{"compound": "low-density a-InGaZnO4 (ρ = 5.53 g/cm³)", "system": "O atom (neighbours Ga at 1.86 Å (which has 4 O), Ga at 1.94 Å (4 O), In at 2.06 Å (5 O); 2.79 Å from the defect) at interstitial H (charge -1; as H on metal; nearest metals Ga at 1.6 Å, Zn at 1.7 Å, Ga at 3.1 Å, Ga at 3.1 Å and Ga at 3.1 Å)", "method": "HSE06 on r²SCAN geometries", "remark": "such values missed their lab check; a learned potential made the glass; usually not the lowest form at this charge", "quadrupole coupling C_Q of ¹⁷O [MHz]": 4.12, "field-gradient asymmetry η": 0.28}
{"compound": "amorphous-phase Ga2O3", "system": "O atom (bonded to 3 Ga at 1.83 to 2.22 Å), quenched structure 4, no defects", "method": "LAK on r²SCAN geometries", "remark": "such values missed their lab check; a learned potential made the glass", "quadrupole coupling C_Q of ¹⁷O [MHz]": 5.32}
{"compound": "In-Ga-Zn oxide (amorphous, 3:1:2 metal atomic ratio)", "system": "O atom (bonded to 2 In and 1 Ga at 1.84 to 2.14 Å), quenched structure 2, no defects", "method": "r²SCAN with semicore states", "remark": "such values missed their lab check; a learned potential made the glass", "quadrupole coupling C_Q of ¹⁷O [MHz]": 5.08}
{"compound": "In-Ga-Zn oxide (amorphous, 1:3:6 metal atomic ratio)", "system": "O atom (bonded to 1 Ga and 3 Zn; 2.63 Å from the defect) at an O vacancy (charge 0; the missing O was bonded to 1 Ga and 3 Zn; nearest metals Zn at 2.1 Å, Zn at 2.1 Å, Zn at 2.5 Å, Ga at 2.6 Å and Ga at 3.1 Å)", "method": "HSE06 on r²SCAN geometries", "remark": "such values missed their lab check; a learned potential made the glass", "quadrupole coupling C_Q of ¹⁷O [MHz]": 4.47}
{"compound": "amorphous oxide of In and Zn in the atomic ratio 2:1", "system": "O atom (bonded to 3 In and 1 Zn; 3.30 Å from the defect) at interstitial H (charge -1; as a hydroxyl; nearest metals In at 2.5 Å, Zn at 2.6 Å, In at 2.7 Å, In at 2.9 Å and In at 2.9 Å)", "method": "r²SCAN", "remark": "such values missed their lab check; a learned potential made the glass; it may ionize in a larger cell; metals trap two of the electrons, and in HSE06 such forms are almost never as stable as charge +1; includes a lasting rearrangement of the glass", "quadrupole coupling C_Q of ¹⁷O [MHz]": 2.33, "field-gradient asymmetry η": 0.83}
{"compound": "In-Ga-Zn oxide (amorphous, 5:1:6 metal atomic ratio)", "system": "O atom (bonded to 2 In and 1 Zn; to 2 In and 2 Zn without the defect; 3.58 Å from the defect) at interstitial H (charge -1; as a hydroxyl; nearest metals In at 2.5 Å, In at 2.6 Å, Zn at 2.6 Å, Zn at 2.7 Å and In at 2.9 Å)", "method": "r²SCAN", "remark": "such values missed their lab check; a learned potential made the glass; it may ionize in a larger cell; metals trap two of the electrons, and in HSE06 such forms are almost never as stable as charge +1; includes a lasting rearrangement of the glass; the sign means little, as η is near 1", "quadrupole coupling C_Q of ¹⁷O [MHz]": 3.30, "field-gradient asymmetry η": 0.95}
{"compound": "amorphous In-Ga-Zn oxide (In:Ga:Zn = 1:3:2)", "system": "O atom (bonded to 2 Ga and 2 Zn; 3.95 Å from the defect) at an O vacancy holding two H (charge 0; as two H on metals; the missing O was bonded to 1 In, 1 Ga and 2 Zn; nearest metals Zn at 1.7 Å, Ga at 1.9 Å, Zn at 2.3 Å, In at 2.4 Å and Zn at 3.5 Å)", "method": "r²SCAN", "remark": "such values missed their lab check; a learned potential made the glass", "quadrupole coupling C_Q of ¹⁷O [MHz]": 1.25, "field-gradient asymmetry η": 0.85}
{"compound": "In-Ga-Zn oxide (amorphous, 1:1:4 metal atomic ratio)", "system": "O atom (bonded to 2 Ga and 2 Zn at 1.91 to 2.05 Å), quenched structure 2, no defects", "method": "HSE06 on r²SCAN geometries", "remark": "such values missed their lab check; a learned potential made the glass; the sign means little, as η is near 1", "quadrupole coupling C_Q of ¹⁷O [MHz]": -2.31}
{"compound": "In-Ga-Zn oxide (amorphous, 2:1:1 metal atomic ratio)", "system": "O atom (bonded to 2 In and 2 Ga at 1.88 to 2.47 Å), quenched structure 3, no defects", "method": "r²SCAN", "remark": "such values missed their lab check; a learned potential made the glass", "quadrupole coupling C_Q of ¹⁷O [MHz]": -2.53, "field-gradient asymmetry η": 0.81}
{"compound": "amorphous In-Ga-Zn oxide (In:Ga:Zn = 4:2:3)", "system": "O atom (bonded to 2 In and 1 Zn; to 2 In and 2 Zn without the defect; 2.23 Å from the defect) at interstitial H (charge -1; as a hydroxyl; nearest metals Zn at 2.3 Å, Zn at 2.3 Å, Zn at 2.5 Å, In at 2.7 Å and In at 3.1 Å)", "method": "LAK on r²SCAN geometries", "remark": "such values missed their lab check; a learned potential made the glass; it may ionize in a larger cell; metals trap two of the electrons, and in HSE06 such forms are almost never as stable as charge +1", "quadrupole coupling C_Q of ¹⁷O [MHz]": 4.19}
{"compound": "In-Ga-Zn oxide (amorphous, 1:2:1 metal atomic ratio)", "system": "O atom (bonded to 2 In, 1 Ga and 1 Zn; 2.77 Å from the defect) at an O vacancy holding one H (charge +1; as H on metal; the missing O was bonded to 2 In and 1 Ga; nearest metals In at 2.0 Å, In at 2.1 Å, Ga at 3.0 Å, In at 3.3 Å and Zn at 3.3 Å)", "method": "r²SCAN", "remark": "such values missed their lab check; a learned potential made the glass", "quadrupole coupling C_Q of ¹⁷O [MHz]": -2.39, "field-gradient asymmetry η": 0.50}
{"compound": "amorphous oxide of In and Ga in the atomic ratio 1:5", "system": "O atom (bonded to 3 Ga; 2.83 Å from the defect) at an O vacancy holding one H (charge -1; as H on metal; the missing O was bonded to 3 Ga; nearest metals Ga at 1.8 Å, Ga at 1.9 Å, Ga at 2.2 Å, Ga at 3.3 Å and Ga at 3.9 Å)", "method": "HSE06 on r²SCAN geometries", "remark": "such values missed their lab check; a learned potential made the glass; metals trap two of the electrons, and in HSE06 such forms are almost never as stable as charge +1", "quadrupole coupling C_Q of ¹⁷O [MHz]": 4.43}
{"compound": "amorphous oxide of Ga and Zn in the atomic ratio 1:2", "system": "O atom (bonded to 1 Ga and 3 Zn; 3.64 Å from the defect) at interstitial H (charge +1; as a hydroxyl; nearest metals Zn at 2.5 Å, Zn at 2.5 Å, Zn at 2.5 Å, Zn at 2.9 Å and Ga at 2.9 Å)", "method": "HSE06 on r²SCAN geometries", "remark": "such values missed their lab check; a learned potential made the glass", "quadrupole coupling C_Q of ¹⁷O [MHz]": 1.68}
{"compound": "amorphous In-Ga-Zn oxide (In:Ga:Zn = 2:1:2)", "system": "O atom (bonded to 1 In, 1 Ga and 2 Zn; 3.55 Å from the defect) at interstitial H (charge -1; as a hydroxyl; nearest metals Ga at 2.5 Å, Ga at 2.6 Å, Zn at 2.7 Å, Zn at 2.7 Å and Zn at 3.0 Å)", "method": "HSE06 on r²SCAN geometries", "remark": "such values missed their lab check; a learned potential made the glass; it may ionize in a larger cell; metals trap two of the electrons, and in HSE06 such forms are almost never as stable as charge +1; includes a lasting rearrangement of the glass; the sign means little, as η is near 1", "quadrupole coupling C_Q of ¹⁷O [MHz]": -2.22}
{"compound": "amorphous oxide of In and Zn in the atomic ratio 1:3", "system": "O atom (bonded to 1 In and 3 Zn; 2.82 Å from the defect) at an O vacancy (charge 0; the missing O was bonded to 2 In and 2 Zn; nearest metals In at 1.7 Å, Zn at 2.3 Å, In at 2.5 Å, Zn at 2.6 Å and Zn at 3.1 Å)", "method": "HSE06 on r²SCAN geometries", "remark": "such values missed their lab check; a learned potential made the glass; it may ionize in a larger cell; includes a lasting rearrangement of the glass", "quadrupole coupling C_Q of ¹⁷O [MHz]": 1.95}
{"compound": "In-Ga-Zn oxide (amorphous, 1:1:2 metal atomic ratio)", "system": "O atom (bonded to 2 In and 2 Zn at 1.98 to 2.13 Å), quenched structure 2, no defects", "method": "r²SCAN with semicore states", "remark": "such values missed their lab check; a learned potential made the glass; the sign means little, as η is near 1", "quadrupole coupling C_Q of ¹⁷O [MHz]": 1.71}
{"compound": "amorphous oxide of In and Zn in the atomic ratio 1:1", "system": "O atom (bonded to 2 In and 2 Zn; 2.96 Å from the defect) at interstitial H (charge -1; as a hydroxyl; nearest metals Zn at 2.2 Å, Zn at 2.4 Å, In at 2.6 Å, In at 2.6 Å and In at 2.7 Å)", "method": "LAK on r²SCAN geometries", "remark": "such values missed their lab check; a learned potential made the glass; metals trap two of the electrons, and in HSE06 such forms are almost never as stable as charge +1; includes a lasting rearrangement of the glass", "quadrupole coupling C_Q of ¹⁷O [MHz]": 2.17}
{"compound": "amorphous oxide of In and Ga in the atomic ratio 1:1", "system": "O atom (bonded to 3 In and 1 Ga; to 2 In and 1 Ga without the defect; 3.55 Å from the defect) at interstitial H (charge +1; as a hydroxyl; nearest metals In at 2.7 Å, Ga at 2.7 Å, In at 2.7 Å, Ga at 2.8 Å and In at 2.9 Å)", "method": "HSE06 on r²SCAN geometries", "remark": "such values missed their lab check; a learned potential made the glass; includes a lasting rearrangement of the glass", "quadrupole coupling C_Q of ¹⁷O [MHz]": -2.40}
{"compound": "In-Ga-Zn oxide (amorphous, 4:1:1 metal atomic ratio)", "system": "O atom (bonded to 3 In and 1 Ga; 2.45 Å from the defect) at interstitial H (charge +1; as a hydroxyl; nearest metals In at 2.6 Å, Zn at 2.6 Å, In at 2.7 Å, In at 2.8 Å and Ga at 3.2 Å)", "method": "r²SCAN", "remark": "such values missed their lab check; a learned potential made the glass", "quadrupole coupling C_Q of ¹⁷O [MHz]": 2.25, "field-gradient asymmetry η": 0.75}
{"compound": "amorphous In-Ga oxide (In:Ga = 3:1)", "system": "O atom (bonded to 3 In; 2.55 Å from the defect) at interstitial H (charge -1; as a hydroxyl; nearest metals In at 2.4 Å, In at 2.5 Å, In at 2.6 Å, Ga at 2.9 Å and In at 2.9 Å)", "method": "HSE06 on r²SCAN geometries", "remark": "such values missed their lab check; a learned potential made the glass; it may ionize in a larger cell; metals trap two of the electrons, and in HSE06 such forms are almost never as stable as charge +1", "quadrupole coupling C_Q of ¹⁷O [MHz]": 5.62}
{"compound": "In-Ga-Zn oxide (amorphous, 10:1:1 metal atomic ratio)", "system": "O atom (bonded to 3 In; 2.48 Å from the defect) at interstitial H (charge -1; as H on metal; nearest metals In at 2.0 Å, In at 2.0 Å, In at 2.5 Å, In at 3.0 Å and Zn at 3.1 Å)", "method": "HSE06 on r²SCAN geometries", "remark": "such values missed their lab check; a learned potential made the glass; usually not the lowest form at this charge", "quadrupole coupling C_Q of ¹⁷O [MHz]": 7.33}
{"compound": "amorphous In-Ga-Zn oxide (In:Ga:Zn = 1:4:1)", "system": "O atom (bonded to 2 In and 1 Ga; 4.00 Å from the defect) at an O vacancy (charge +2; the missing O was bonded to 1 In and 2 Ga; nearest metals In at 2.2 Å, Ga at 2.7 Å, Ga at 2.8 Å, In at 3.3 Å and Ga at 3.5 Å)", "method": "LAK on r²SCAN geometries", "remark": "such values missed their lab check; a learned potential made the glass", "quadrupole coupling C_Q of ¹⁷O [MHz]": 4.13}
{"compound": "amorphous In2O3", "system": "O atom (bonded to 3 In; 2.85 Å from the defect) at an O vacancy holding one H (charge +1; as H on metal; the missing O was bonded to 3 In; nearest metals In at 2.0 Å, In at 2.2 Å, In at 2.5 Å, In at 3.2 Å and In at 3.7 Å)", "method": "r²SCAN", "remark": "such values missed their lab check; a learned potential made the glass", "quadrupole coupling C_Q of ¹⁷O [MHz]": 4.27, "field-gradient asymmetry η": 0.84}
{"compound": "amorphous oxide of In and Zn in the atomic ratio 5:1", "system": "O atom (bonded to 4 In; 3.07 Å from the defect) at interstitial H (charge -1; as H on metal; nearest metals In at 1.9 Å, In at 2.0 Å, In at 2.2 Å, In at 3.2 Å and Zn at 3.3 Å)", "method": "HSE06 on r²SCAN geometries", "remark": "such values missed their lab check; a learned potential made the glass; usually not the lowest form at this charge", "quadrupole coupling C_Q of ¹⁷O [MHz]": 3.47}
{"compound": "amorphous oxide of Ga and Zn in the atomic ratio 5:1", "system": "O atom (bonded to 3 Ga and 1 Zn at 1.86 to 2.08 Å), quenched structure 2, no defects", "method": "LAK on r²SCAN geometries", "remark": "such values missed their lab check; a learned potential made the glass", "quadrupole coupling C_Q of ¹⁷O [MHz]": -1.23}
{"compound": "In-Ga-Zn oxide (amorphous, 3:1:1 metal atomic ratio)", "system": "O atom (bonded to 2 In and 1 Ga at 1.82 to 2.21 Å), quenched structure 4, no defects", "method": "r²SCAN with semicore states", "remark": "such values missed their lab check; a learned potential made the glass; the sign means little, as η is near 1", "quadrupole coupling C_Q of ¹⁷O [MHz]": -2.85}